Cs2KTeH (P4/mmm)
functional: PW91
remark: doubtful: it includes the strain energy of another functional's geometry
energy of mixing from K3TeH and Cs3TeH in the Pm-3m structure: 26.25 meV/atom

Cs5KTe2H2 (I4/mmm)
functional: PET-OMat-S (machine-learned potential)
remark: doubtful: the cell and its end members may not have kept one structure
energy of mixing from K3TeH and Cs3TeH in the Pm-3m structure: 9.469 meV/atom

CsK2TeH (P4/mmm)
functional: PBE+D3(BJ)
remark: doubtful: the cell and its end members may not have kept one structure
energy of mixing from K3TeH and Cs3TeH in the Pm-3m structure: 44.38 meV/atom